4-layer stack of InSe in AbbA BccB CaaC AbbA stacking, sites lettered from the bottom, anions in capitals, doped by two symmetric gates, carriers at 300 K, atoms held fixed by LDA (remark: not checked against measurements) -> carrier fraction in layer 3 (counted from the bottom) at 1×10¹³ cm⁻² hole doping 0.34, carrier fraction in layer 4 (counted from the bottom) at 1×10¹³ cm⁻² hole doping 0.17, carrier fraction in layer 1 (counted from the bottom) at 0.3×10¹³ cm⁻² hole doping 0.15, carrier fraction in layer 2 (counted from the bottom) at 0.3×10¹³ cm⁻² hole doping 0.34, carrier fraction in layer 3 (counted from the bottom) at 0.3×10¹³ cm⁻² hole doping 0.35, carrier fraction in layer 4 (counted from the bottom) at 0.3×10¹³ cm⁻² hole doping 0.16